LDA gives Mg2InSbN4 [Pmn2_1, orthorhombic] a CBM effective mass of 0.15 m₀. LDA predicts that Mg4TeO7 [R3] (remark: doubtful) has a CBM effective mass of 2.42 m₀.